First-principles data

gaseous CoI(CO)2, name: dicarbonyliodocobalt
functional: ωB97M-V//ωB97X-D3(BJ)
remark: not checked against measurements; spin-contaminated; lacks the spin-orbit correction
vertical ionization energy: 8.62 eV

bond scission in a free Si(CF<sub>3</sub>)Cl<sub>3</sub> molecule to form SiCl<sub>3</sub> and CF<sub>3</sub>
functional: CCSD(T)//ωB97X-D3(BJ)
remark: not checked against measurements
bond dissociation energy at 0 K: 3.67 eV

oxygen vacancy in amorphous In–Zn–O (In:Zn = 5:1), average over sites
functional: HSE06 + transition-state theory with r²SCAN prefactors
remark: a learned potential made the glass; not checked against measurements
log10 of the lowest-barrier hop's rate per second (charge +2, the vacancy moves, at 100 °C): 5.4
log10 of the lowest-barrier hop's rate per second (charge +2, the vacancy moves, at 250 °C): 7.5
log10 of the lowest-barrier hop's rate per second (charge +2, the vacancy moves, at 400 °C): 8.7

Al<sub>5</sub>W [P6<sub>3</sub>22, hexagonal], Al-rich by 0.2 at.%
functional: r²SCAN + transition-state theory with r²SCAN vibrations
remark: this method missed its lab check on diffusion in compounds; a lower path may exist
Arrhenius activation energy at 300 °C of the net-transport (not tracer) diffusivity of Al (along c): 2.57 eV
log10 of the net-transport (not tracer) diffusivity of Al in cm²/s at 100 °C (along c): -35.4
log10 of the net-transport (not tracer) diffusivity of Al in cm²/s at 300 °C (along c): -23.2
log10 of the net-transport (not tracer) diffusivity of Al in cm²/s at 400 °C (along c): -19.9
prefactor of the net-transport (not tracer) diffusivity of Al (along c): 0.2 cm²/s
activation volume of the net-transport (not tracer) diffusivity of Al (along c): 1.00 atomic volumes

*SiI<sub>3</sub>N(CH<sub>3</sub>)<sub>2</sub> decomposition to *N(CH<sub>3</sub>)<sub>2</sub> + *SiI<sub>3</sub> over the Si-terminated (021) facet of ZrSi<sub>2</sub> (lattice constants c < a < b)
functional: RPBE//rev-vdW-DF2
remark: the path may rise further; only an estimate, as no saddle converged; the reactant is unbound in this method, so this means little; the top lies below the separated reactants or products
activation barrier from the adsorbed reactant: -0.20 eV

initially bare β-Si3N4(10-10), after adsorbing 9.1 Cl per nm², reaction 1/2 Cl2(g) → Cl(surface), 1.32 nm² cell
functional: r²SCAN+rVV10
remark: not checked against measurements; a rebuilt layer, which a real surface needn't reach
mean reaction energy (from zero up to this coverage): -1.72 eV
mean reaction energy (from 6.0 per nm² up to this coverage): -0.64 eV

clean (100) surface of Si<sub>0.5</sub>Ge<sub>0.5</sub> with p(2×2) ordering of buckled dimers, reaction PH3 → PH2* + H*, supercell area 1.22 nm², p<sub>gas</sub> = 10 Pa
functional: transition-state theory on optB88-vdW//r²SCAN+rVV10
remark: r2SCAN+rVV10 missed its lab check on sticking probabilities; a by-product's leaving isn't counted; a lower path may exist; one random arrangement of the alloy; the product can fall back, so it assumes a further step that takes 1 s
log10 of the net rate per site in s⁻¹, ignoring competing reactions (150 °C): 4.1
log10 of the net rate per site in s⁻¹, ignoring competing reactions (250 °C): 1.6
log10 of the net rate per site in s⁻¹, ignoring competing reactions (350 °C): -0.4
log10 of the net rate per site in s⁻¹, ignoring competing reactions (450 °C): -1.9

Y in place of Zr paired with a vacancy of O at the 180° domain wall on (010) in polar orthorhombic (Pca21) ZrO2, with the tetragonal pattern kept and the polar layers in register, charge +1, defect at (0, 0, 0) and (0.25, -0.25, 0.25) of the non-polar parent's cell, 3-fold O site, one defect per 54 Å² of wall, wall moving with oxygen staying in its cation tetrahedron
functional: r²SCAN on r²SCAN+rVV10 geometries
remark: not checked against measurements; the defect's form is only metastable; the wall slides freely from some places; uncorrected for its images' field, which can attract the wall
highest overall climb for the wall to pass the defect (easier direction): 0.471 eV
highest overall climb for the wall to pass the defect (harder direction): 0.497 eV

gas-phase dissociation PdH(acac)⁻ → PdH⁻ + acac, acac: acetylacetonato
functional: ωB97M-V//ωB97X-D3(BJ)
remark: not checked against measurements
dissociation energy at 0 K: 3.11 eV

gas-phase reaction SeH(OtBu) → SeH(OH) + Me2C=CH2
functional: transition-state theory on r²SCAN-D4//PBE0-D3(BJ)
remark: not checked against measurements
log10 of the high-pressure rate constant in s⁻¹ (200 °C): -6.9
log10 of the high-pressure rate constant in s⁻¹ (300 °C): -3.2
log10 of the high-pressure rate constant in s⁻¹ (400 °C): -0.7

amorphous HfO<sub>2</sub> surface with an OH density of 6.7 nm⁻², tricarbonyl(trimethylenemethane)ruthenium adsorbed on a full inhibitor layer of acetic acid (bound by AcOH + OH* → C2H3O2* + H2O; 6.7 per nm²), simulation cell cross-section 1.19 nm²
functional: transition-state theory on r²SCAN+rVV10
remark: not checked against measurements; one patch of a glass that a learned potential made; with estimated vibrations
Arrhenius activation energy of molecular desorption (250 °C): 0.53 eV
log10 of the prefactor of molecular desorption in s⁻¹ (250 °C): 17.6
log10 of the rate constant of molecular desorption in s⁻¹ (150 °C): 11.3
log10 of the rate constant of molecular desorption in s⁻¹ (250 °C): 12.5

lanthanum interstitial in amorphous SiO<sub>2</sub>, charge q = +3, E<sub>F</sub> − E<sub>VBM</sub> = E<sub>g</sub>/2, mean of the per-cell minimum-energy sites
functional: HSE06 on r²SCAN geometries
remark: not checked against measurements; a learned potential made the glass
solution energy (against a free La atom): -4.61 eV

gaseous Te(CF3)Cl, name: chloro(trifluoromethyl)tellurium
functional: binary-encounter-Bethe (BEB) theory on Hartree-Fock orbitals with an ωB97M-V threshold
remark: not checked against measurements
peak total electron-impact ionization cross section: 11.2 Å²
electron energy at the peak of the ionization cross section: 83 eV

gaseous BS, name: boron monosulfide
functional: ωB97M-V without VV10//ωB97X-D3(BJ)
dipole moment: 0.88 D

TiTaN<sub>2</sub> [I4<sub>1</sub>/amd, tetragonal], vacancy-assisted Ru migration, ordered-alloy cell, substitutional defect at N as a complex with a N monovacancy
functional: r²SCAN
Bader charge of Ru (at the transition state): -1.20 e
magnetic moment of Ru (at the transition state): 0.0 μB
relaxation volume (at the transition state): 16.7 Å³
shortest Ru-N distance (at the transition state): 2.02 Å
shortest Ru-Ti distance (at the transition state): 2.27 Å
shortest Ru-Ta distance (at the transition state): 2.39 Å

gas-phase ion-pair formation e⁻ + WF5(NEtMe) → WF5⁻ + NEtMe⁺ (rearranged) + e⁻
functional: PBE0-D3(BJ)//ωB97X-D3(BJ)
remark: not checked against measurements
thermochemical threshold energy at 0 K: 6.07 eV